First-principles data

triclinic WMoO$_{6}$ (P$\bar{1}$) by r2SCAN+rVV10 -> volume 12.3 Å³/atom
rhombohedral UWO$_{6}$ (R$\bar{3}$) by r2SCAN meta-GGA -> net moment 0.00 μB/atom
ceria (ceric oxide) (Fm$\bar{3}$m) by r2SCAN meta-GGA -> energy of formation -3.72 eV/atom; vs observed: formation enthalpy -1089 kJ/mol (fluorite, 298 K)
cubic KAcTe$_{2}$ (Fm$\bar{3}$m) by r2SCAN+rVV10 -> calculated band gap 1.22 eV
tetragonal YSnI (P4/nmm) by r2SCAN+rVV10 -> density 6.34 g/cm³, cohesive energy 4.16 eV/atom, states at Fermi level 0.189 per eV per atom
In3SnCl5 (Pc) by r2SCAN+rVV10 -> calculated band gap 2.22 eV
1T-hafnium(IV) telluride by r2SCAN+rVV10 -> barrier to sliding 3.06 meV/Å², barrier to sliding, at the harder gap if there are two 3.06 meV/Å²
orthorhombic RaBa$_{3}$Cu$_{2}$Si$_{2}$ (Pmmn), NM calculation by r2SCAN meta-GGA -> volume 31.4 Å³/atom
Cu: the Cu(100) surface with 1 Cu, 1 O and 1 H added, structure 43f370 by PBEsol -> energy from the start -0.30 eV
Ba2RuH6 (Fm-3m) by r2SCAN meta-GGA -> energy of formation -0.67 eV/atom
hexagonal Ce$_{2}$Os$_{2}$I (P$\bar{6}$m2) by r2SCAN meta-GGA (remark: the magnetic order is undecided) -> net moment 0.61 μB/atom
orthorhombic Gd$_{2}$Ni$_{2}$Pb (Cmmm) by r2SCAN meta-GGA -> density 10.03 g/cm³, energy above competing phases 27 meV/atom, cohesive energy 4.51 eV/atom, states at Fermi level 0.66 per eV per atom
monoclinic CuTe$_{2}$Cl (P2$_{1}$/c) by r2SCAN+rVV10 -> net moment 0.00 μB/atom
monoclinic BeGa$_{2}$Br$_{4}$ (P2$_{1}$) by r2SCAN+rVV10 -> density 4.02 g/cm³, energy above competing phases 71 meV/atom, cohesive energy 3.04 eV/atom
orthorhombic W$_{2}$Os$_{2}$Ir (Cmcm) by r2SCAN meta-GGA -> energy of formation -0.09 eV/atom
orthorhombic GdCo$_{2}$Ni$_{2}$B (Cmm2) by r2SCAN meta-GGA -> energy of formation -0.28 eV/atom
BCl3, 250 °C by B3LYP-D3(BJ) saddle energies with OrbMol vibrations in transition-state theory and a hole-coating simulation -> log10 of the exposure that coats the hole, in Pa·s 1.52
rhombohedral GaHf$_{11}$N$_{12}$ (R3m) by DFT (PBEsol) -> net moment 0.00 μB/atom
Pb2LaO3I (P4/nmm) by HSE06+D3 -> net moment 0.00 μB/atom
triclinic GaAlSiO$_{5}$ (P$\bar{1}$), gap: G0W0, wavelength: 589, thickness: 500 by r2SCAN with independent particles and G0W0's gap, at long wavelengths -> long-wave refractive index by independent particles 1.68, long-wave birefringence by independent particles 0.025
PrYThAl4 (Imm2) by r2SCAN meta-GGA -> density 5.29 g/cm³, energy above competing phases 22 meV/atom, states at Fermi level 0.54 per eV per atom
NbIrGe (Pnma) by r2SCAN meta-GGA -> density 12.71 g/cm³, energy above competing phases 138 meV/atom, cohesive energy 6.40 eV/atom, states at Fermi level 0.20 per eV per atom
SiO2: α-quartz with 1 B, 1 Na and 1 H added, and 1 O removed, in charge state +2, structure c4ad20 by PBEsol -> energy from the start -3.43 eV
orthorhombic Mo$_{2}$Zn$_{3}$B$_{2}$ (Cmmm) by r2SCAN+rVV10 -> energy of formation -0.21 eV/atom
low-pressure magnesium boronitride by r2SCAN+rVV10 -> energy of formation -1.07 eV/atom
tetragonal VCoNi$_{2}$ (I4/mmm) by r2SCAN meta-GGA -> volume 11.0 Å³/atom
BaReOsP2 (I-4m2), (001) surface by r2SCAN meta-GGA -> surface energy 0.79 J/m2
half-Heusler ThNiSn by r2SCAN+rVV10 -> net moment 0.00 μB/atom
orthorhombic AcNi$_{2}$Ga$_{3}$ (Cmcm) by r2SCAN meta-GGA -> net moment 0.00 μB/atom
TlNbOCl4 (C2) by r2SCAN+rVV10 -> energy of formation -1.80 eV/atom
cubic CaPdBi (F$\bar{4}$3m), (100) face by r2SCAN+rVV10 -> surface energy 0.94 J/m2
Ca3Cu2P2S (R-3m) by r2SCAN+rVV10 -> net moment 0.00 μB/atom